Calculated properties

We ran rev-vdW-DF2 on CH* → C* + H* on Si/Ti-terminated Ti₅Si₃(0001) (remark: not checked against measurements; the program warned about an electronic state; an adsorbed atom has sunk below the surface) and found that its reaction energy with each species adsorbed separately is -3.07 eV.

When the V(O)–C(Al) center in α-aluminum oxide (#167) (total spin moment of 1 μB in the 0 charge state and 2 μB in the -1 charge state) is calculated with HISS (remark: it has rearranged away from the named sites; one charge is never the lowest (negative U); the same atoms are lower as another defect; such values missed their lab check), the E(q = 0, Req of q = -1) − E(q = 0, Req of q = 0) is 2.17 eV and the E(q = -1, Req of q = 0) − E(q = -1, Req of q = -1) is 4.18 eV.

We ran r²SCAN + one-dimensional multiphonon theory with HSE06 coupling on the C(Si)–B(Si) center in beta-silicon nitride (net spin moment: 2 μB for charge +1, 1 μB for charge 0, metastable defect configuration for charge +1) (remark: one charge would lose its carrier to a band; from an extrapolated curve; such values missed their lab check badly, and real capture can be far faster) and found that its direct nonradiative multiphonon hole capture cross section at T = 300 K, initial charge state 0 is 2.3e-18 cm².

We ran DFT (r2SCAN) on the P(Ge)–B(Ge) center in zinc-blende GeSi (an ordered alloy, charge 0, Cs symmetry, local vibrational mode: the 6th highest of 10, mostly of atoms other than the defect's B and P, in a phonon gap) (remark: its lab check passed, but had no case like this) and found that its ²⁸Si→³⁰Si isotope shift of the harmonic frequency for one Si atom 2.10 Å from the defect's B is -4.2 cm^-1.

When an O atom (bonded to 2 Ga and 1 Zn; 3.71 Å from the defect) at interstitial H (charge +1; as a hydroxyl; nearest metals Zn at 2.3 Å, Zn at 2.4 Å, Zn at 2.8 Å, Zn at 2.9 Å and In at 2.9 Å) in amorphous InGaZnO_x (In/Ga/Zn molar ratio 1/3/6) is calculated with DFT (r2SCAN) (remark: such values missed their lab check; a learned potential made the glass), the ¹⁷O NMR quadrupolar coupling parameter C_Q is 5.85 MHz and the quadrupole asymmetry parameter η is 0.54.

We ran HSE06 on r²SCAN geometries on an O atom (bonded to 2 Ga and 1 Zn; 2.53 Å from the defect) at interstitial H (charge +1; as a hydroxyl; nearest metals Ga at 2.3 Å, Zn at 2.3 Å, Ga at 2.6 Å, Ga at 2.7 Å and Ga at 2.8 Å) in amorphous gallium-zinc oxide (5:1 Ga:Zn) (remark: such values missed their lab check; a learned potential made the glass; includes a lasting rearrangement of the glass) and found that its ¹⁷O NMR quadrupolar coupling parameter C_Q is 6.02 MHz.

We ran PBE0-D3(BJ)//ωB97X-D3(BJ) on the gas-phase dissociative electron attachment e⁻ + SeMe(NiPr2) → Se(NiPr2) + CH3⁻ (remark: not checked against measurements) and found that its 0 K thermochemical threshold energy is 2.15 eV.

We ran r²SCAN+rVV10 on the band of the wag of NH2 bonded to Si (2 modes per cell) at the reacting site after the step N-H* + HfCl4 → N-HfCl3* + HCl on (2×1)-reconstructed Si(100) surface with each dimer capped by one NH₂ and one H and all NH₂ on the same side of the row (1.2 nm² supercell) (remark: the product may have lower forms) and found that its participation of the named motion in the band is 78 %.

We ran PBEsol ΔSCF on r²SCAN+rVV10 geometries on an O atom (bonded to 2 H, and to Cu of the surface) of intact adsorbed H2O on pristine copper (100) substrate (surface coverage 0.99 nm⁻²) and found that its O 1s binding energy (referenced to the Fermi level, calibrated to one measured line) is 533.24 eV.

We ran PBEsol on HSE06 geometries on Zr on Hf's site next to interstitial O in monoclinic HfO2 (P21/c) (charge -1, spin 1/2, about C1 symmetry, nucleus: O with 2 Hf at 2.04 to 2.14 Å and 1 Zr at 2.06 Å, 2.52 Å from the atom with the most spin) (remark: this charge is never the stable one) and found that its a_iso(¹⁷O) is -6.08 MHz, its anisotropic ¹⁷O hyperfine coupling constant b (A∥ = a + 2b) is -7.08 MHz, its ¹⁷O quadrupolar coupling constant CQ is 0.67 MHz and its N↑ − N↓ in the atom's Voronoi cell is 0.043 electrons.

We ran DFT (r2SCAN) on Ag(Mg) in MgO (magnesium oxide) (#225) (total spin moment of 1 μB in the 0 charge state and 0 μB in the -1 charge state) and found that its ΔQ (0/-1) is 1.33 amu^½ Å and its ΔR_max between charge states 0 and -1 is 0.12 Å.

When the reaction Ge-Ge + H2O → Ge-OH + H-Ge of one molecule with one Ge-Ge bond in glassy GeSe (minimum encountered when sampling such bonds) is calculated with PBE0-D3(BJ) on r²SCAN+rVV10 geometries (remark: barely checked against measurements; a learned potential made the glass; probably about 0.2 eV too low, to judge by coupled cluster on molecules), the ETS (vs. free gas + empty glass) is 0.45 eV.